| formula | symmetry | case | theory | remark | result |
|---|---|---|---|---|---|
| 4H-SiC | P63mc | S on C's site next to a vacancy of C, on the hexagonal site of C and the quasi-cubic site of C, net spin 0 μB at charge +2 and 1 μB at charge +1 | r²SCAN | such barriers missed their lab check, and real ones can be far lower | ΔEb for e⁻ capture (Marcus), initial charge state +2 0.29 eV; Eb,p (classical, CC diagram, q = +1 before capture) 0.16 eV; Eb (Marcus), hole capture, q = +1 0.07 eV |
| In-Ga-Zn oxide (amorphous, 1:3:6 metal atomic ratio) | - | Ga atom (bonded to 4 O; 3.59 Å from the defect) at interstitial H (charge -1; as H on metal; nearest metals Zn at 1.7 Å, Zn at 1.7 Å, Ga at 2.9 Å, Zn at 3.1 Å and Ga at 3.4 Å) | r²SCAN | not checked against measurements; a learned potential made the glass; usually not the lowest form at this charge; without the cell's charged background, about 0.2 eV higher per unit of positive charge; with the core hole its sign may differ | initial-state Ga 1s core-level shift (CLS) from the mean Ga binding energy in the defect-free film 0.01 eV; Ga 1s BE shift (initial state only, same atom, defective minus pristine) -0.26 eV |
| amorphous SiO₂ surface with 4.1 OH nm⁻² | - | etch step (*O)3SiF + HF(g) + NH3(g) → (*O)2SiF2 + *OH + NH3(g) (HF breaking the Si-O back bond, with NH3 as the proton's relay), starting geometry around one Si atom: Si-F bond of 1.59 Å, Si-O bonds of 1.60, 1.63 and 1.63 Å, in a cell of 1.45 nm² | r2SCAN+rVV10 | not checked against measurements; a better way to the gas may need less; one patch of a glass that a learned potential made; one site of one small amorphous model; the reference surface relaxed to a lower form; the surface is metastable, as it has a lower form | product desorption energy 0.76 eV |
| polar orthorhombic (Pca21) HfO2 with Ca on 6.25% of the cation sites and compensating vacancies on 3.12% of the O sites | - | clamped to the polar phase's (001) plane at 0% biaxial strain, in its own lowest orientation, one quasi-random Hf30Ca2O62 cell | GGA-PBEsol | not checked against measurements | short lattice constant of the pseudocubic cell 5.022 angstrom; length of the middle pseudocubic axis 5.083 angstrom; largest of the three pseudocubic cell lengths 5.238 angstrom |
| reaction Al(CH3CH(CH2)CH3)(Cp)* → Al(CH3CH(CH2)CH3)* + (Cp)* on Al/Cu-terminated θ-CuAl2(101) | - | - | r2SCAN+rVV10//rev-vdW-DF2 | the same calculation in rev-vdW-DF2 missed its lab check | forward activation barrier from the adsorbed reactant 0.33 eV |
| an extra O atom in amorphous W2C | - | mean over cells, without zero-point energy | RPBE on rescaled r2SCAN geometries | not checked against measurements; an unconverged hop may be higher; a most stable site has a host atom moved to another place, and a lower one may have been missed; for H in metallic glasses such barriers are mostly above the measured ones; a learned potential made the glass | activation energy for diffusion 2.63 eV |
| (Zn, Si) co-doped layered hexagonal AlN with 16.7% Zn and 16.7% Si on the cation sites, layers held flat | - | on a wurtzite-phase (0001) template at +2% epitaxial strain, single quasirandom Al₃₂Zn₈Si₈N₄₈ supercell | r²SCAN | not checked against measurements | a 3.165 angstrom; c-axis lattice parameter 4.433 angstrom |
| monoclinic HfO2(001) on amorphous SiO2 | - | O atom (bonded to 1 Si at 1.58 Å and 1 Hf at 2.01 Å with an angle of 117°; 3.4 Å from the defect's centre; 0.3 Å into the amorphous SiO2 from the interface) at an O vacancy with 2 Al in place of 2 Hf beside it (charge +2; 1.2 Å into the monoclinic HfO2 from the interface) in a stack | r2SCAN ΔSCF on HSE06 geometries | atoms' shifts narrowly missed their lab check; one small model of the interface; atoms move off their sites | O 1s core-level shift relative to the same atom in the defect-free structure -0.06 eV |
| amorphous In-Ga-Zn oxide (In:Ga:Zn = 5:1:3) | - | O atom (bonded to 2 In and 1 Ga; 2.85 Å from the defect) at interstitial H (charge -1; as H on metal; nearest metals In at 2.0 Å, In at 2.0 Å, Zn at 2.6 Å, Zn at 3.0 Å and Ga at 3.2 Å) | LAK on r2SCAN geometries | such values missed their lab check; a learned potential made the glass; usually not the lowest form at this charge; the sign means little, as η is near 1 | oxygen-17 quadrupolar coupling C_Q -2.88 MHz |
| clean Ru(0001) | - | ordered monolayer of the thiol C6HF5S (R-SH → RS* + ½ H2, R = pentafluorophenyl), areal density 3.97 nm⁻², 2-molecule supercell | BEEF-vdW on rev-vdW-DF2 geometries | not checked against measurements | per-molecule reaction energy ΔEr (from the uncoated surface and gaseous reactant, ΔEr < 0 favorable) -2.03 eV; work function of the bare surface 5.24 eV |
| ZB gallium monoarsenide | - | Nᵢ center, 0 charge state, C_2v configuration | r²SCAN | - | bond length r(N–As) at the defect centre (64-site cell, one-point Brillouin-zone sampling) 1.791 angstrom; total spin magnetic moment 1 μB |
| regular Si–O bond near the interface between amorphous SiO₂ and amorphous Al₂O₃ on top of it | - | 0.4 Å into the amorphous Al2O3 from interface 1, total charge 0, reaction: among the atoms of Si-O + a free H atom, a step that breaks Al-O, Al-O and Al-O and forms Al-O and O-H | LC-ωPBE + transition-state theory with a kT/h prefactor | one path at one site in one model; a more direct path may be much lower; not checked against measurements | decadic logarithm of the forward rate constant in 1/s, corrected for zero-point energy, at 125 °C -14.9; decadic logarithm of the forward rate constant in 1/s, corrected for zero-point energy, at 400 °C -3.3; log10 k_−1 (k_−1 in s⁻¹, reverse step, ZPE-corrected) at 125 °C 2.6; log10 k_−1 (k_−1 in s⁻¹, reverse step, ZPE-corrected) at 400 °C 7.1 |
| individual boron adatom on the surface of monolayer 1T-SnS₂ | - | - | r2SCAN+rVV10 | this method missed its lab check on barriers; may depend on the cell and k-mesh | lowest hopping diffusion barrier 2.174 eV |
| an O vacancy in amorphous In-Sc oxide (In:Sc = 5:1) | - | mean over sites | HSE06 (relaxed in HSE06) + transition-state theory with r2SCAN prefactors | a learned potential made the glass; not checked against measurements | lg(k/s⁻¹) of lowest-barrier vacancy hopping at 100 °C in charge state +2 4.7; lg(k/s⁻¹) of lowest-barrier vacancy hopping at 250 °C in charge state +2 7.1; lg(k/s⁻¹) of lowest-barrier vacancy hopping at 400 °C in charge state +2 8.4 |
| amorphous Ga-Zn mixed oxide with a molar Ga-to-Zn ratio of 1:2 | - | Ga atom (bonded to 5 O; 3.85 Å from the defect) at an O vacancy (charge 0; the missing O was bonded to 2 Ga and 1 Zn; nearest metals Zn at 1.5 Å, Ga at 1.9 Å, Ga at 2.4 Å, Zn at 3.2 Å and Zn at 3.4 Å) | r²SCAN | not checked against measurements; a learned potential made the glass; with the core hole its sign may differ | initial-state Ga 1s core-level shift (CLS) from the mean Ga binding energy in the defect-free film 0.58 eV; Ga 1s BE shift (initial state only, same atom, defective minus pristine) 0.67 eV |
| (111)-oriented bixbyite Sc₂O₃ with a clean surface | - | reaction Sc* + CH3OH(g) → Sc(OCH3)* + H* (on O) at a top Sc atom (originally bonded to 5 O), periodic surface cell, 1.67 nm² in area | ωB97M-V//r2SCAN+rVV10 | not checked against measurements | ΔE_rxn for the ligand-uptake step -2.04 eV |
| In-Ga-Zn oxide (amorphous, 5:1:6 metal atomic ratio) | - | Zn atom (bonded to 4 O; 2.60 Å from the defect) at interstitial H (charge -1; as a hydroxyl; nearest metals Zn at 2.5 Å, Zn at 2.6 Å, Ga at 2.6 Å, Zn at 2.7 Å and Zn at 3.0 Å) | r²SCAN | not checked against measurements; a learned potential made the glass; it may ionize in a larger cell; metals trap two of the electrons, and in HSE06 such forms are almost never as stable as charge +1; includes a lasting rearrangement of the glass; without the cell's charged background, about 0.2 eV higher per unit of positive charge; with the core hole its sign may differ | initial-state Zn 1s core-level shift (CLS) from the mean Zn binding energy in the defect-free film -0.05 eV; Zn 1s BE shift (initial state only, same atom, defective minus pristine) -0.18 eV |
| splitting of CH₂C* into CH₂* + C* on Si-terminated HfSi(210) (b < c < a axis setting) | - | - | optB88-vdW//rev-vdW-DF2 | not checked against measurements; the surface itself rearranges | reaction energy for separately adsorbed reactants and products 0.53 eV |
| amorphous Ga-Zn mixed oxide with a molar Ga-to-Zn ratio of 5:1 | - | O atom (bonded to 3 Ga; 2.58 Å from the defect) at interstitial H (charge +1; as a hydroxyl; nearest metals Ga at 2.3 Å, Ga at 2.4 Å, Ga at 2.7 Å, Ga at 2.9 Å and Ga at 3.1 Å) | HSE06 on r2SCAN geometries | such values missed their lab check; a learned potential made the glass; the sign means little, as η is near 1 | oxygen-17 quadrupolar coupling C_Q 4.67 MHz |
| Pca2_1 Hf₀.₅Zr₀.₅O₂ (001) slab in vacuum (6 cation layers) | - | polarization along c, alternating Hf and Zr planes, 1 F⁻ adsorbed on the positive surface and as many O replaced by F on the negative surface per 26 Å² cell | r2SCAN+rVV10 | not checked against measurements; rough, as the bare film leaves this phase | energy change relative to the clean slab per surface charge pair added, with HF uptake and H₂O release (negative if favourable) -1.682 eV |
| antiferrodistortive strontium titanium trioxide | - | Cr_Ti center, charge 0, spin 1, about C1 symmetry, nucleus: O with 1 Ti at 1.89 Å, 1 Cr at 1.97 Å and 2 Sr at 2.69 to 2.70 Å, 1.97 Å from the atom with the most spin | HSE | some of the distortion may be the host's own | p-orbital spin population in the atom's PAW sphere 0.009 electrons |
| cubic Y2O3 | Ia-3 | Cu on Y's site, charge +1, spin 1/2, on the Y site with 6 O at a mean 2.28 Å, about C1 symmetry, nucleus: Y with 6 O at 2.20 to 2.29 Å, 2.27 Å from the atom with the most spin | r2SCAN on HSE06 geometries | - | site spin magnetisation (Voronoi-cell integration) -0.012 electrons |
| In₂O₃ with an amorphous structure | - | O atom (bonded to 4 In; 3.15 Å from the defect) at interstitial H (charge -1; as H on metal; nearest metals In at 2.0 Å, In at 2.1 Å, In at 2.4 Å, In at 2.8 Å and In at 3.3 Å) | r²SCAN | not checked against measurements; a learned potential made the glass; usually not the lowest form at this charge; without the cell's charged background, about 0.2 eV higher per unit of positive charge; with the core hole its sign may differ | initial-state O 1s core-level shift (CLS) from the mean O binding energy in the defect-free film 0.49 eV; O 1s BE shift (initial state only, same atom, defective minus pristine) 0.01 eV |
| B-ditantalum pentoxide | - | Crᵢ center | HSE | a lower state may be missing; less sure for a partly filled d or f shell; a charge may not be stable; an unsure finite-size correction; the carriers may be the host's own; the host's gap is unsure; this method missed its lab check | E(6+/5+) - E_VBM 0.03 eV |